## [TiCl₂(H₂O)₄]+ in water, doublet state, octahedral geometry
ωB97M-V/SMD//B3LYP-D4 with 12 explicit outer waters results
total IAO charge of the explicit outer hydration shell: 0.55 e